Calculated properties

tetragonal Ge2SiC [No. 115], neutral Ge vacancy, 32 atoms/cell by r2SCAN -> avg. 1NN radial relaxation around the defect (+ outward, − inward) -0.092 angstrom, maximum host-atom displacement 0.546 angstrom
SnSiGe2 [R3m], neutral Sn vacancy, 28-atom cell by PBE -> avg. 1NN radial relaxation around the defect (+ outward, − inward) -0.469 angstrom, maximum host-atom displacement 0.663 angstrom